Simulation summary

Calculations on Zn5Cu5Li2 [C2/m, no. 12] with r2SCAN yield a mass density of 7.29 g/cc, a decomposition energy (negative if stable) of 43 meV atom⁻¹, a cohesive energy of 2.60 eV atom⁻¹ and an electronic DOS g(EF) of 0.26 per eV per atom.

With HSE06, we obtain for cubic BAs an a-axis lattice thermal conductivity at 300 K (BTE, HSE06) of 1572.22 W m⁻¹ K⁻¹, a HSE06 phonon thermal conductivity in the b direction at 300 K from Boltzmann transport theory of 1572.22 W m⁻¹ K⁻¹, a component of the lattice thermal conductivity tensor along c at 300 K (DFT-HSE06, BTE) of 1572.22 W m⁻¹ K⁻¹, a phonon mean free path at 50% cumulative lattice thermal conductivity at 300 K (BTE, HSE06) of 1405.7 nm, an average lattice thermal conductivity without isotope scattering at 300 K from the Boltzmann transport equation using HSE06 of 1873.31 W m⁻¹ K⁻¹ and a 4-phonon scattering normalised by total scattering for heat-transporting modes at 300 K (phonon Boltzmann equation, HSE06 hybrid DFT) of 24.0 %. As measured, BAs (F-43m) has a thermal conductivity of 1300 W/(m K) (zincblende, single crystal, 298 K, nearly defect-free) and a thermal conductivity of 11.4 W/(cm K) (zincblende).